When gaseous CoCl2(NCMe) (name: (acetonitrile)dichlorocobalt) is calculated with ωB97X-D3(BJ), the zero-point energy is 1.346 eV.